Calculated properties

H$_{3}$PO$_{4}$-promoted Si–O bond cleavage by water in the hafnium silicate cluster Si(OH)$_{3}$-OHf(OH)$_{3}$ in aqueous solution, microsolvated by 3 extra waters, 1 mol/L etchant, associative route; ωB97M-V/SMD//B3LYP-D4 (remark: this method missed its lab check; includes the metal's uptake of water; the metal may hold too few waters; forms with a further bridge, which can be much lower, were left out); ΔG$_{IM}$ relative to the sum of the isolated reactants (adduct intermediate, T = 25 °C): 0.8 kJ/mol; Gibbs energy ΔG of the post-reactive complex relative to the reactants at infinite separation (25 °C): -81.9 kJ/mol